Computed values

rutile SnO2 [P42/mnm], Ce on Sn's site, in the growth that favours it most by r²SCAN with HSE06 band edges -> ΔEf(q = 0) with the Fermi energy at the VBM 1.42 eV